Task: estimate the r2SCAN result for Au$_7$Sn$_5$ (P$\bar{1}$).
Answer: resistivity times mean free path along worst axis 15.4 ×10⁻¹⁶ Ω m²

Q: What does r2SCAN give for Sc$_3$MgAu$_2$ (Pmc2$_1$)?
A: The resistivity times mean free path along worst axis is 44.4 ×10⁻¹⁶ Ω m².

Q: What does r2SCAN give for Y$_2$Ta$_4$Al$_3$C$_3$ (C2/c)?
A: The resistivity times mean free path along worst axis is 33.7 ×10⁻¹⁶ Ω m² and the spin polarisation of current is 8 %.

Q: What does r2SCAN give for FePd$_2$Cu$_5$ (Pbam)?
A: The resistivity times mean free path along worst axis is 16.2 ×10⁻¹⁶ Ω m² and the spin polarisation of current is 60 %.

Task: estimate the r2SCAN result for NbPd$_4$Ge (C2/c).
Answer: resistivity times mean free path along worst axis 29.3 ×10⁻¹⁶ Ω m²

Task: estimate the r2SCAN+rVV10 result for GdYZr2Sb2 (I4mm).
Answer: resistivity times mean free path along worst axis 91.2 ×10⁻¹⁶ Ω m²

Task: estimate the r2SCAN result for YRh$_2$Zn$_{10}$ (Fmmm).
Answer: resistivity times mean free path along worst axis 13.3 ×10⁻¹⁶ Ω m²

Q: What does r2SCAN give for Zr$_2$Fe$_3$Si (P6$_3$/mmc)?
A: The resistivity times mean free path along worst axis is 32.2 ×10⁻¹⁶ Ω m² and the spin polarisation of current is 30 %.